Calculated properties

Calculations on an Al atom (bonded to 3 O and Al of the surface) of the adsorbed product of the step O-H* + (O)2AlCl* → (O)3Al* + HCl (earlier: AlCl3 monomer binds at O-H and loses Cl as HCl, then the grafted group loses Cl as HCl to another O-H) on hydroxyl-covered (0001) face of alpha-Al2O3 bearing 15.3 bridged OH groups per square nanometre (surface coverage 0.73 nm⁻²) with r2SCAN ΔSCF on r2SCAN+rVV10 geometries (remark: not checked against measurements; the product may have lower forms) yield an Al 2p3/2 chemical shift referenced to the aluminum atom bonded to 3 Cl in the free AlCl3 molecule of -5.21 eV, an initial-state part of BE(Al 2p3/2) − BE(2p3/2 of Al bonded to 3 Cl in AlCl3 gas) of -4.32 eV and an electronic relaxation part of the aluminum 2p3/2 XPS shift, referenced to Al attached to 3 Cl in AlCl3 vapour of -0.89 eV. With r2SCAN+rVV10, we obtain for the reaction Et2S → C2H5S* + C2H5* (Et2S = diethyl sulfide) on bare Mo(110) (1.12 nm² cell) an atoms-in-molecules (AIM) charge of the reacting Mo atom at the transition state of 0.24 e, an atoms-in-molecules (AIM) charge of the reacting S atom at the transition state of -0.56 e and an atoms-in-molecules (AIM) charge of the reacting C atom at the transition state of -0.20 e. With r²SCAN, we obtain for an O atom (bonded to 3 Zn; 2.68 Å from the defect) at an O vacancy (charge +2; the missing O was bonded to 1 Ga and 2 Zn; nearest metals Zn at 2.3 Å, Zn at 2.6 Å, Zn at 2.7 Å, Zn at 2.7 Å and Ga at 3.1 Å) in amorphous ternary oxide containing gallium and zinc in a mole ratio of 1 to 5 (remark: not checked against measurements; a learned potential made the glass; includes a lasting rearrangement of the glass; without the cell's charged background, about 0.2 eV higher per unit of positive charge; with the core hole its sign may differ) an O 1s binding energy shift without final-state effects, relative to the O average in the defect-free film of -0.38 eV and a ΔE_B(O 1s, initial state) with respect to the same site in the defect-free cell of 0.56 eV. Calculations on Zr5Pt3 (P63/mcm) (r2SCAN structure) with LAK yield a ρλ along the a axis at constant λ of 34.0 ×10⁻¹⁶ Ω m², a (ρ₀λ)_c, constant mean free path of 11.7 ×10⁻¹⁶ Ω m² and a resistivity × mean free path (constant MFP, based on direction-averaged conductivity) of 20.8 ×10⁻¹⁶ Ω m².